rev-vdW-DF2 gives the band of the Mo-O stretch of O bonded to Mo and W (mixed with the W-O stretch of O bonded to Mo and W; one mode per cell) at the reacting site after the step MoO2Cl2 → MoO2Cl* + Cl* on bare (110)-oriented W (1.1 nm² supercell) (remark: such values missed their lab check in r2SCAN+rVV10; the product may have lower forms) a harmonic wavenumber of 634 cm^-1. r2SCAN+rVV10 gives the band of the symmetric B-H stretch of BH2 bonded to C and Si (one mode per cell) at the reacting site after the step BH3(g) → BH2* + H* (at the two atoms of one dimer (bare Si and bare C)) on pristine Si(001)(2×1) (2.4 nm² supercell) (remark: the product may have lower forms) a harmonic wavenumber of 2531 cm^-1, a Morse-corrected vibrational frequency of 2429 cm^-1 and a harmonic wavenumber with deuterium substituted for hydrogen of 1834 cm^-1. PBEsol predicts that the band of the N-H stretch of weakly hydrogen-bonded NH bonded to two Si (2 modes per cell) at the reacting site before the step N-H* + SiCl4 → N-SiCl3* + HCl on β-Si3N4(0001) with 6.0 NH2/nm² and 6.0 NH/nm² (1.5 nm² supercell) (remark: such values missed their lab check in r2SCAN+rVV10) has a harmonic freq. (intensity-weighted avg.) of 3162 cm^-1. rev-vdW-DF2 predicts that the band of the antisymmetric deformation of CH3 bonded to N (2 modes per cell) at the reacting site after the step NMe2* → MeN=CH2* + H* (earlier: NMe2 is adsorbed alone) on bare Mo(110) (1.1 nm² cell) (remark: such values missed their lab check in r2SCAN+rVV10; the product may have lower forms) has a harmonic freq. (intensity-weighted avg.) of 1422 cm^-1. HSE06 at r2SCAN's lattice predicts that Be on Ga's site next to Si on Ga's site in zinc-blende GaAs (F-43m) (charge 0, Cs symmetry, local vibrational mode: the 3rd highest of 6) has a harmonic vibrational frequency (64-site supercell, single k-point) of 436 cm^-1. HSE06 at r2SCAN's lattice gives the H(i)–Zr(Y) center in cubic Y2O3 (Ia-3, cubic) (charge -1, C1 symmetry, local vibrational mode: the 3rd highest of 3) a harmonic wavenumber of 956 cm^-1. HSE06 at r2SCAN's lattice gives the B(Ga)–B(Ga) center in GaN (charge +1, C1 symmetry, local vibrational mode: the 2nd highest of 13 found about its light atoms) (remark: further local modes may be missing) a harmonic wavenumber of 948 cm^-1. r2SCAN+rVV10 predicts that the band of the Hf-O stretch of OH bonded to Hf (one mode per cell) at the reacting site after the step (O)2HfCl2* + H2O → (O)2HfCl(OH)* + HCl (earlier: HfCl4 binds at O-H and loses Cl as HCl, then the grafted group loses Cl as HCl to another O-H) on hydroxylated monoclinic HfO2(-111), with 2.3 terminal OH and 2.3 bridging OH per nm² (1.3 nm² cell) (remark: such values missed their lab check in r2SCAN+rVV10; the product may have lower forms) has a harmonic wavenumber of 547 cm^-1. r2SCAN+rVV10 predicts that the band of the wag of CH2 bonded to C and Zn (mixed with the rock of CH3 bonded to C; one mode per cell) at the reacting site after the step Hf-O-H* + ZnEt2 → Hf-O-ZnEt* + C2H6 (earlier: HfCl4 binds at O-H and loses Cl as HCl, then H2O replaces the grafted group's Cl with OH, releasing HCl (three times)) on OH-terminated α-cristobalite SiO2(101) with 4.9 single Si-OH groups per nm² (1.6 nm² supercell) (remark: such values missed their lab check in r2SCAN+rVV10; the product may have lower forms) has a harmonic wavenumber of 1203 cm^-1 and a harmonic wavenumber with deuterium substituted for hydrogen of 996 cm^-1. HSE06 at r2SCAN's lattice gives the Sc(Mg)–B(Mg) center in MgO (charge +2, Cs symmetry, local vibrational mode: the highest of 4) (remark: its lab check passed, but had no case like this) a harmonic wavenumber of 1184 cm^-1. r2SCAN predicts that the H(i)–Y(La) center in hexagonal La2O3 (charge -1, Cs symmetry, local vibrational mode: the 2nd highest of 4) has a harmonic wavenumber of 967 cm^-1, a harmonic vibrational frequency (70-site supercell, single k-point) of 969 cm^-1 and a harmonic vibrational frequency of the deuterated defect (H → D) of 708 cm^-1. r2SCAN gives the Si(Al)–B(Al) center in AlN (charge -1, C1 symmetry, local vibrational mode: the 3rd highest of 4, mostly of atoms other than the defect's Si and B, in a phonon gap) (remark: its lab check passed, but had no case like this) a harmonic wavenumber of 599 cm^-1 and a harmonic wavenumber ν̃ after ¹¹B → ¹⁰B isotope substitution of the defect boron atom of 600 cm^-1. HSE06 at r2SCAN's lattice gives the Ti(Hf)–Al(Si) center in zircon-type HfSiO4 (charge -1, Cs symmetry, local vibrational mode: the 2nd highest of 2, in a phonon gap) (remark: its lab check passed, but had no case like this) a harmonic wavenumber of 770 cm^-1. r2SCAN+rVV10 predicts that the band of the Si-O stretch of O bonded to Si and two Zr (mixed with the skeletal bend at Si bonded to three C and O; one mode per cell) at the reacting site after the step O-H* + SiMe3(NMe2) → O-SiMe3* + HNMe2 on hydroxylated monoclinic ZrO2(001) (bridging OH density 7.5 nm⁻²) (1.1 nm² supercell) (remark: such values missed their lab check in r2SCAN+rVV10; the product may have lower forms) has a harmonic wavenumber of 892 cm^-1 and a harmonic wavenumber with deuterium substituted for hydrogen of 877 cm^-1. r2SCAN gives the V(As)–Si(Ga) center in CuAu-I ordered InGaAs2 (In and Ga in alternate (001) planes (the real alloy is mostly random), charge 0, Cs symmetry, local vibrational mode: the highest of 3) a harmonic wavenumber of 302 cm^-1, a harmonic vibrational frequency (64-site supercell, single k-point) of 316 cm^-1 and a wavenumber ν̃ in the harmonic approximation (Si-30 replacing Si-28 on the defect's Si site) of 295 cm^-1. PBEsol gives the band of the in-plane vibration of H bonded to three Ir (the lower in wavenumber of 2 such; one mode per cell) at the reacting site after the step Ru(EtCp)2 → C14H17Ru* + H* (Ru(EtCp)2 dissociates at a C-H bond of an ethyl's CH3) on bare (111)-oriented Ir (1.0 nm² supercell) (remark: such values missed their lab check in r2SCAN+rVV10; the product may have lower forms) a harmonic wavenumber of 668 cm^-1. RPBE gives P on Se's site next to Re on W's site in 2H-WSe2 (P63/mmc) (2H polytype, at the measured lattice, charge 0, Cs symmetry, local vibrational mode: the 3rd highest of 3) a harmonic wavenumber of 324 cm^-1. rev-vdW-DF2 predicts that the band of the skeletal bend at CH bonded to two C and two Ru (mixed with the skeletal bend at CH bonded to two C and Ru; Ru-C stretch of CH bonded to two C and Ru; one mode per cell) at the reacting site before the step C5H5* → C5H4* + H* (earlier: Cp is adsorbed alone) on bare (0001)-oriented Ru (1.0 nm² supercell) (remark: such values missed their lab check in r2SCAN+rVV10) has a harmonic wavenumber of 586 cm^-1. HSE06 at r2SCAN's lattice predicts that C on N's site next to interstitial H in BN (F-43m) (charge 0, Cs symmetry, local vibrational mode: the 2nd highest of 2, a bend or wag of H across its bond to C) has a harmonic wavenumber of 1794 cm^-1. r2SCAN gives C on S's site next to C on S's site in 2H-WS2 (P63/mmc) (2H polytype, at the measured lattice, charge 0, D3h symmetry, local vibrational mode: the 4th highest of 5, shared by the defect's C and C) a harmonic wavenumber of 545 cm^-1 and a harmonic vibrational frequency with carbon-13 substituted for both of the defect's carbon-12 atoms of 526 cm^-1. r2SCAN gives the V(C)–B(Si) center in 4H-SiC (4H polytype, charge 0, Cs symmetry, local vibrational mode: the 2nd highest of 2, mostly of atoms other than the defect's B, in a phonon gap) (remark: its lab check passed, but had no case like this) a harmonic wavenumber of 706 cm^-1, a harmonic wavenumber ν̃ after ¹¹B → ¹⁰B isotope substitution of the defect boron atom of 707 cm^-1 and a harmonic wavenumber for ¹²C → ¹³C isotopic substitution at a site 1.65 Å from the B atom of the defect of 699 cm^-1. rev-vdW-DF2 gives the band of the Mo-O stretch of O bonded to Mo (the lower in wavenumber of 2 such; one mode per cell) at the reacting site after the step S-H* + MoO2Cl2 → S-MoO2Cl* + HCl on Ge(100)-(2×1) with 0.5 ML SH and 0.5 ML H (one of each on every dimer, SH all on one side of the row) (1.3 nm² supercell) (remark: the product may have lower forms) a harmonic wavenumber of 892 cm^-1. r2SCAN+rVV10 predicts that the band of the O-H stretch of hydrogen-bonded OH bonded to two Al and Ru (one mode per cell) at the reacting site after the step Ru(chd)(CO)3 → Ru(chd)(CO)2* + CO (chd = 1,3-cyclohexadiene) on hydroxyl-covered (0001) face of alpha-Al2O3 with 15.3 bridged OH groups/nm² (1.4 nm² supercell) (remark: such values missed their lab check in r2SCAN+rVV10; the product may have lower forms) has a harmonic wavenumber of 3468 cm^-1 and a harmonic wavenumber with deuterium substituted for hydrogen of 2524 cm^-1. rev-vdW-DF2 gives the band of the Si-O stretch of OH bonded to Si (mixed with the Si-O stretch of O bonded to Ga and Si; one mode per cell) at the reacting site after the step O-Si(SiCl3)Cl2* + H2O → O-Si(SiCl3)Cl(OH)* + HCl (earlier: Si2Cl6 binds at O-H and loses Cl as HCl; SiCl3 = trichlorosilyl) on amorphous InGaZnO4 with 6.9 OH per nm² (1.2 nm² cell) (remark: such values missed their lab check in r2SCAN+rVV10; one small patch, and a learned potential made the glass; the product may have lower forms) a harmonic wavenumber of 898 cm^-1. PBEsol gives the band of the antisymmetric deformation of CH3 bonded to Si (6 modes per cell) at the reacting site after the step S-H* + SiMe3(NMe2) → S-SiMe3* + HNMe2 on cubic (zinc-blende) ZnS(110) with H2S adsorbed two-thirds molecularly and one-third dissociatively as SH and H, at one molecule per surface Zn site (1.2 nm² supercell) (remark: the product may have lower forms) a harmonic freq. (intensity-weighted avg.) of 1373 cm^-1. rev-vdW-DF2 gives the band of the bend of OH bonded to Zn (one mode per cell) at the reacting site after the step O-H* + HfCl4 → O-HfCl3* + HCl on hydroxylated wurtzite ZnO(0001) surface at a bridging OH coverage of 5.6 nm⁻² (1.1 nm² supercell) (remark: such values missed their lab check in r2SCAN+rVV10; the slab has an unscreened polarization field; the product may have lower forms) a harmonic wavenumber of 718 cm^-1. HSE06 predicts that the O(S)–O(S) center in 2H-MoS2 (2H polytype, at the measured lattice, charge 0, D3h symmetry, local vibrational mode: the highest of 4, shared by the defect's O and O) has a harmonic wavenumber of 674 cm^-1. HSE06 at r2SCAN's lattice gives Be on Ga's site next to a vacancy of O in beta-Ga2O3 (C2/m) (charge -1, at a 6-fold site of Ga and a 3-fold site of O, C1 but nearly Cs symmetry, local vibrational mode: the highest of 2) (remark: its lab check passed, but had no case like this) a harmonic wavenumber of 910 cm^-1. PBEsol predicts that the band of the rock of CH3 bonded to Si (the highest in wavenumber of 3 such; 3 modes per cell) at the reacting site after the step SiMe3(NMe2) → SiMe3* + NMe2* on bare Ag(111) (1.2 nm² cell) (remark: such values missed their lab check in r2SCAN+rVV10; the product may have lower forms) has a harmonic freq. (intensity-weighted avg.) of 792 cm^-1. PBEsol at r2SCAN's lattice predicts that the H(i)–Ga(Sn) center in tetragonal rutile SnO2 (charge 0, Cs symmetry, local vibrational mode: the 3rd highest of 4, a bend or wag of H across its bond to O) has a harmonic wavenumber of 883 cm^-1.